## low-density a-InGaZnO4 containing one V_O, ρ = 5.53 g cm⁻³, averaged over sites
HSE06 (relaxed in HSE06) results
remark: a learned potential made the glass; probably too shallow; leaves out levels buried in the valence band, so may be too shallow; some of its traps are shallow in r2SCAN, and may ionise in a larger cell
occupied Kohn–Sham defect level relative to the CBM, q = 0: -1.45 eV